Simulation summary

* elementary step HCOO* + * → HCO* + O* on Mo(111): harmonic transition-state theory on rev-vdW-DF2 (remark: this method missed its lab check on barriers) base-10 logarithm of the forward reaction rate constant in s⁻¹ at 200 °C 5.9, base-10 logarithm of the forward reaction rate constant in s⁻¹ at 300 °C 7.1, base-10 logarithm of the forward reaction rate constant in s⁻¹ at 400 °C 7.9, log10 kb (s⁻¹ per site, unit coverages) at 300 °C 3.3
* reaction RhCp(CO)2* → RhCp(CO)* + CO* on Rh(111) precovered with 5.1 H per nm², surface cell area 1.57 nm²: harmonic transition-state theory on r2SCAN+rVV10//rev-vdW-DF2 (remark: the same calculation in rev-vdW-DF2 missed its lab check on clean surfaces' barriers; the slab's lower magnetic state isn't used; may be too fast, as any rise to the separated fragments isn't counted) base-10 logarithm of the forward reaction rate constant in s⁻¹ at 200 °C 11.6, base-10 logarithm of the forward reaction rate constant in s⁻¹ at 300 °C 11.8, base-10 logarithm of the forward reaction rate constant in s⁻¹ at 400 °C 12.0, log10 of the probability of reaction per impinging gas molecule at 300 °C, provided the layer does not block it 0.0
* dissociation of adsorbed SiHI3 into adsorbed SiHI2 and I on the Ni/Si-terminated NiSi(111) surface: harmonic transition-state theory on optB88-vdW//rev-vdW-DF2 (remark: the same calculation in rev-vdW-DF2 missed its lab check on barriers; the saddle is mainly another motion than the bond's breaking; further bonds break past the saddle) base-10 logarithm of the forward reaction rate constant in s⁻¹ at 200 °C 11.3, base-10 logarithm of the forward reaction rate constant in s⁻¹ at 300 °C 11.5, base-10 logarithm of the forward reaction rate constant in s⁻¹ at 400 °C 11.7, log10 kb (s⁻¹ per site, unit coverages) at 300 °C -2.1, log10 of the reaction probability per incident gas molecule at 300 °C 0.0
* reaction H2* → 2 H* on Si-terminated C54-TiSi2(111) precovered with 8.8 Si per nm², surface cell area 1.36 nm²: harmonic transition-state theory on rev-vdW-DF2 (remark: this method missed its lab check on clean surfaces' barriers; DFT didn't follow the whole path) base-10 logarithm of the forward reaction rate constant in s⁻¹ at 200 °C 1.3, base-10 logarithm of the forward reaction rate constant in s⁻¹ at 300 °C 2.8, base-10 logarithm of the forward reaction rate constant in s⁻¹ at 400 °C 3.8, log10 kb (s⁻¹ per site, unit coverages) at 300 °C 3.0, log10 of the reaction probability per incident gas molecule at 300 °C -8.6
* elementary step CF3C(O)2CHC(O)CF2O* + * → CF2C(O)CHC(CF3)(O)O* + O* on Cu(111): harmonic transition-state theory on rev-vdW-DF2 (remark: this method missed its lab check on barriers) base-10 logarithm of the forward reaction rate constant in s⁻¹ at 200 °C -3.2, base-10 logarithm of the forward reaction rate constant in s⁻¹ at 300 °C -0.3, base-10 logarithm of the forward reaction rate constant in s⁻¹ at 400 °C 1.7, log10 kb (s⁻¹ per site, unit coverages) at 300 °C 9.3
* the reaction SiHCl2* → SiHCl* + Cl* on Si-terminated hexagonal MoSi2(10-11): harmonic transition-state theory on optB88-vdW//rev-vdW-DF2 (remark: the same calculation in rev-vdW-DF2 missed its lab check on barriers) base-10 logarithm of the forward reaction rate constant in s⁻¹ at 200 °C 11.6, base-10 logarithm of the forward reaction rate constant in s⁻¹ at 300 °C 11.7, base-10 logarithm of the forward reaction rate constant in s⁻¹ at 400 °C 11.8, log10 kb (s⁻¹ per site, unit coverages) at 300 °C 5.8
* dissociation of adsorbed SiO into O* and Si* on Ru(0001) at a Si precoverage of 15.7 nm⁻², surface cell area 1.02 nm²: harmonic transition-state theory on rev-vdW-DF2 (remark: this method missed its lab check on clean surfaces' barriers; the layer is metastable; a lower path, on which other bonds change too, may exist; no saddle was found on the path) base-10 logarithm of the forward reaction rate constant in s⁻¹ at 200 °C 4.3, base-10 logarithm of the forward reaction rate constant in s⁻¹ at 300 °C 6.0, base-10 logarithm of the forward reaction rate constant in s⁻¹ at 400 °C 7.2, log10 kb (s⁻¹ per site, unit coverages) at 300 °C 8.4, log10 of the reaction probability per incident gas molecule at 300 °C 0.0
* the reaction CH3C(CH)CH2* → CH3C(C)CH2* + H* on Al-terminated RuAl(100): harmonic transition-state theory on optB88-vdW//rev-vdW-DF2 (remark: the same calculation in rev-vdW-DF2 missed its lab check on barriers) base-10 logarithm of the forward reaction rate constant in s⁻¹ at 200 °C 2.3, base-10 logarithm of the forward reaction rate constant in s⁻¹ at 300 °C 4.2, base-10 logarithm of the forward reaction rate constant in s⁻¹ at 400 °C 5.4, log10 kb (s⁻¹ per site, unit coverages) at 300 °C 6.8
* elementary step MoO(NH2)Cl4* + H* → MoO(NH2)Cl3* + HCl* on β-Mo2N(001) with mixed Mo/N termination: harmonic transition-state theory on r2SCAN+rVV10//rev-vdW-DF2 (remark: the same calculation in rev-vdW-DF2 missed its lab check on barriers; may include the slab's own magnetism; a much lower path may exist; only an estimate, as no saddle converged) base-10 logarithm of the per-site forward rate constant in s⁻¹ at 200 °C and unit coverages -1.7, base-10 logarithm of the per-site forward rate constant in s⁻¹ at 300 °C and unit coverages 1.1, base-10 logarithm of the per-site forward rate constant in s⁻¹ at 400 °C and unit coverages 3.1
* HCO_ads → CO_ads + H_ads on silicon-terminated tetragonal WSi2(112): harmonic transition-state theory on RPBE//rev-vdW-DF2 base-10 logarithm of the forward reaction rate constant in s⁻¹ at 200 °C 6.6, base-10 logarithm of the forward reaction rate constant in s⁻¹ at 300 °C 8.0, base-10 logarithm of the forward reaction rate constant in s⁻¹ at 400 °C 9.1, log10 kb (s⁻¹ per site, unit coverages) at 300 °C 5.3
* reaction AlH(CH3)2* → Al(CH3)2* + H* on Al-terminated θ-CuAl2(001) precovered with 2.2 acac per nm², 1.83 nm² cell, acac: acetylacetonate: harmonic transition-state theory on rev-vdW-DF2 (remark: this method missed its lab check on clean surfaces' barriers; the surface itself rearranges; the layer rearranges into a lower form than its reference; the layer has a lower arrangement that the search missed; counts from the reactant's rearranged layer) base-10 logarithm of the forward reaction rate constant in s⁻¹ at 200 °C 8.6, base-10 logarithm of the forward reaction rate constant in s⁻¹ at 300 °C 9.5, base-10 logarithm of the forward reaction rate constant in s⁻¹ at 400 °C 10.1
* cyclo[CH2CH2CH2CH2CHCH](a) → cyclo[CH2CH2CH2CHCHCH](a) + H(a) step on a Mo5Si3(110) slab with Si termination: harmonic transition-state theory on rev-vdW-DF2 (remark: this method missed its lab check on barriers) base-10 logarithm of the forward reaction rate constant in s⁻¹ at 200 °C 5.9, base-10 logarithm of the forward reaction rate constant in s⁻¹ at 300 °C 7.0, base-10 logarithm of the forward reaction rate constant in s⁻¹ at 400 °C 7.9, log10 kb (s⁻¹ per site, unit coverages) at 300 °C 8.1, log10 of the reaction probability per incident gas molecule at 300 °C 0.0
* Al(CH3)2Cl2* dissociation into Al(CH3)Cl2* and CH3* on the Al/Rh-terminated RhAl(110) surface: harmonic transition-state theory on RPBE//rev-vdW-DF2 base-10 logarithm of the forward reaction rate constant in s⁻¹ at 200 °C 7.1, base-10 logarithm of the forward reaction rate constant in s⁻¹ at 300 °C 7.9, base-10 logarithm of the forward reaction rate constant in s⁻¹ at 400 °C 8.5, log10 kb (s⁻¹ per site, unit coverages) at 300 °C 6.1
* the reaction cyclo[CH2CH2CH2CH2CHCH]* → cyclo[CH2CH2CH2CHCHCH]* + H* on Ru/Si-terminated CsCl-type RuSi(110): harmonic transition-state theory on optB88-vdW//rev-vdW-DF2 (remark: the same calculation in rev-vdW-DF2 missed its lab check on barriers) base-10 logarithm of the forward reaction rate constant in s⁻¹ at 200 °C 3.8, base-10 logarithm of the forward reaction rate constant in s⁻¹ at 300 °C 5.4, base-10 logarithm of the forward reaction rate constant in s⁻¹ at 400 °C 6.4, log10 kb (s⁻¹ per site, unit coverages) at 300 °C 7.7, log10 of the reaction probability per incident gas molecule at 300 °C -4.2
* elementary step SiH2Cl2* → SiHCl2* + H* on the Ni-terminated (100) surface of δ-Ni2Si (axes b < a < c): harmonic transition-state theory on optB88-vdW//rev-vdW-DF2 (remark: the same calculation in rev-vdW-DF2 missed its lab check on barriers; it probably has a faster way to split) base-10 logarithm of the forward reaction rate constant in s⁻¹ at 200 °C 12.3, base-10 logarithm of the forward reaction rate constant in s⁻¹ at 300 °C 12.4, base-10 logarithm of the forward reaction rate constant in s⁻¹ at 400 °C 12.5, log10 kb (s⁻¹ per site, unit coverages) at 300 °C 11.7, log10 of the reaction probability per incident gas molecule at 300 °C 0.0
* elementary step NHN* + * → N2* + H* on Ni(111): harmonic transition-state theory on r2SCAN+rVV10//rev-vdW-DF2 (remark: the same calculation in rev-vdW-DF2 missed its lab check on barriers) base-10 logarithm of the forward reaction rate constant in s⁻¹ at 200 °C 8.1, base-10 logarithm of the forward reaction rate constant in s⁻¹ at 300 °C 9.0, base-10 logarithm of the forward reaction rate constant in s⁻¹ at 400 °C 9.6, log10 kb (s⁻¹ per site, unit coverages) at 300 °C -3.2